DFT results

When monoclinic HfO2 in P21/c (+3% uniaxial strain along [001], other dimensions held) is calculated with GW (G0W0 from HSE06), the calculated band gap is 6.23 eV. As measured, unstrained HfO2 (monoclinic, P21/c) has a band gap of 5.7 eV. When BeK₂RbCsAs₂ in R3m is calculated with DFT-HSE06, the calculated band gap is 1.31 eV. When Au₂KPSe₄ in I222 (at 1.5 GPa) is calculated with HISS, the calculated band gap is 1.87 eV. When Pb₂O₃ in P2₁/c (+3% uniaxial strain along [100]) is calculated with DD-RSH-CAM, the calculated band gap is 2.34 eV. We ran OFR2 on YPd5Sn in P4/mmm and found that its calculated band gap is 0.00 eV. When Zn₂STe in R3m (+1% biaxial strain in the (10-10) plane) is calculated with DFT-HSE06, the calculated band gap is 1.16 eV. Experimentally, unstrained ZnS0.5Te0.5 (alloy) has a band gap of 2.36 eV. We ran SCAN+rVV10 on GaZnAsS in R3m and found that its calculated band gap is 1.30 eV. We ran DFT-PBEsol on Sn₂YAg in P4/mmm and found that its calculated band gap is 0.00 eV. When Mg₄Na₂Cs₂As₃P in I4mm (at 4 GPa) is calculated with DFT-PBEsol, the calculated band gap is 0.95 eV. We ran evGW0@r2SCAN on Ca2BiI in R-3m and found that its calculated band gap is 1.96 eV. We ran DFT-r2SCAN on CGe₂Si₂ in Imm2 and found that its calculated band gap is 0.00 eV. When Au₂HPS₄ in P1 (+3% biaxial strain in the (001) plane, other dimensions held) is calculated with DFT-HSE06, the calculated band gap is 3.21 eV. When GaY in Cmcm is calculated with HSE03, the calculated band gap is 0.00 eV. We ran DFT-PBEsol on Al₅Ta₃ in Pmmm and found that its calculated band gap is 0.00 eV. We ran DFT (LDA) on Ga₂In₃P₂Sb₃ in R3m (+1% uniaxial strain along [0001]) and found that its calculated band gap is 0.00 eV. When Ta₂BP in P6₃/mmc is calculated with revTPSS, the calculated band gap is 0.00 eV.